r2SCAN gives α-Ti [P63/mmc] (-1.6% biaxial strain in the (0001) plane) a resistivity–mean free path product in the basal plane of 13.70 10⁻¹⁶ Ω m², a c-axis resistivity scaling figure of merit (ρ0λ) of 10.30 10⁻¹⁶ Ω m², an E_strain of 6.472 meV per atom and a mean biaxial stress (tension positive) of -3.737 GPa.
PBEsol predicts that hcp Mg [P6₃/mmc, hexagonal] has a resistivity–mean free path product in the basal plane of 9.639 10⁻¹⁶ Ω m² and a c-axis resistivity scaling figure of merit (ρ0λ) of 8.887 10⁻¹⁶ Ω m².
PBEsol gives anti-NiAs-type NbN (under biaxial strain of +1% in the (0001) plane) a resistivity–mean free path product in the basal plane of 23.01 10⁻¹⁶ Ω m², a c-axis resistivity scaling figure of merit (ρ0λ) of 15.33 10⁻¹⁶ Ω m², an E_strain of 4.890 meV per atom and a mean biaxial stress (tension positive) of 7.208 GPa.
PBEsol predicts that fcc La [Fm3̄m, cubic] (under biaxial strain of +2% in the (001) plane) has a resistivity–mean free path product in the basal plane of 7.138 10⁻¹⁶ Ω m², a c-axis resistivity scaling figure of merit (ρ0λ) of 7.262 10⁻¹⁶ Ω m² and a mean biaxial stress (tension positive) of 1.003 GPa.
SCAN gives AlNiRuMo [P4mm, tetragonal] a resistivity–mean free path product in the basal plane of 7.130 10⁻¹⁶ Ω m² and a c-axis resistivity scaling figure of merit (ρ0λ) of 16.94 10⁻¹⁶ Ω m².
PBEsol predicts that MoP [P-6m2] has a resistivity–mean free path product in the basal plane of 12.41 10⁻¹⁶ Ω m² and a c-axis resistivity scaling figure of merit (ρ0λ) of 8.840 10⁻¹⁶ Ω m².
vdW-DF-cx gives fcc Cu (under biaxial strain of -1.6% in the (001) plane) a resistivity–mean free path product in the basal plane of 6.539 10⁻¹⁶ Ω m², a c-axis resistivity scaling figure of merit (ρ0λ) of 6.405 10⁻¹⁶ Ω m², an E_strain of 2.141 meV per atom and a mean biaxial stress (tension positive) of -2.370 GPa.
r2SCAN gives WGeSi [P4/nmm] a resistivity–mean free path product in the basal plane of 56.19 10⁻¹⁶ Ω m², a c-axis resistivity scaling figure of merit (ρ0λ) of 41.40 10⁻¹⁶ Ω m², a νH of 0.165, a longitudinal wave velocity of the polycrystalline aggregate of 6.358 km/s, a transverse sound velocity vt of the polycrystalline aggregate of 4.027 km/s and a Debye characteristic temperature from elastic data of 544.0 K.
optB86b-vdW predicts that Nb [Im3̄m, cubic] (under biaxial strain of -0.75% in the (001) plane) has a resistivity–mean free path product in the basal plane of 3.807 10⁻¹⁶ Ω m² and a c-axis resistivity scaling figure of merit (ρ0λ) of 3.841 10⁻¹⁶ Ω m².
optB88-vdW predicts that B2 AlRu (under biaxial strain of +2.4% in the (001) plane) has a resistivity–mean free path product in the basal plane of 6.077 10⁻¹⁶ Ω m², a c-axis resistivity scaling figure of merit (ρ0λ) of 5.352 10⁻¹⁶ Ω m² and a mean biaxial stress (tension positive) of 7.116 GPa.
PBEsol predicts that CdAu [P6₃/mmc, hexagonal] (fixed AuSn cell) has a resistivity–mean free path product in the basal plane of 12.51 10⁻¹⁶ Ω m² and a c-axis resistivity scaling figure of merit (ρ0λ) of 13.11 10⁻¹⁶ Ω m².
PBEsol predicts that Hf₂CB [R3̄m, rhombohedral] (fixed Hf₂CN cell) has a resistivity–mean free path product in the basal plane of 8.154 10⁻¹⁶ Ω m² and a c-axis resistivity scaling figure of merit (ρ0λ) of 10.37 10⁻¹⁶ Ω m².
PBEsol gives ordered Hf₀.₅Ti₀.₅N [P6̄m2, hexagonal] a resistivity–mean free path product in the basal plane of 23.35 10⁻¹⁶ Ω m², a c-axis resistivity scaling figure of merit (ρ0λ) of 8.251 10⁻¹⁶ Ω m², a νH of 0.262, a longitudinal wave velocity of the polycrystalline aggregate of 6.945 km/s, a transverse sound velocity vt of the polycrystalline aggregate of 3.945 km/s and a Debye characteristic temperature from elastic data of 598.3 K.
PBEsol gives AlNbN₂ [P3m1, trigonal] a resistivity–mean free path product in the basal plane of 16.80 10⁻¹⁶ Ω m² and a c-axis resistivity scaling figure of merit (ρ0λ) of 16.12 10⁻¹⁶ Ω m².
PBEsol predicts that Ti2VCN2 [I4/mmm] has a resistivity–mean free path product in the basal plane of 6.233 10⁻¹⁶ Ω m², a c-axis resistivity scaling figure of merit (ρ0λ) of 27.20 10⁻¹⁶ Ω m², a νH of 0.226, a longitudinal wave velocity of the polycrystalline aggregate of 10.07 km/s, a transverse sound velocity vt of the polycrystalline aggregate of 5.994 km/s and a Debye characteristic temperature from elastic data of 945.0 K.
PBEsol predicts that AlB2-type LuB2 [P6/mmm] has a resistivity–mean free path product in the basal plane of 9.410 10⁻¹⁶ Ω m² and a c-axis resistivity scaling figure of merit (ρ0λ) of 11.44 10⁻¹⁶ Ω m².